DFT results

Pd14SnSb (P4/mmm, #123), neutral tin on the palladium site (site 4 of 5), 32-atom cell / HSE06 / N(E) within ~0.4 eV of EF 0.431 states/eV per atom
Nb4CoAs (P4/mcc) / OFR2 / N(E) within ~0.4 eV of EF 0.810 states/eV per atom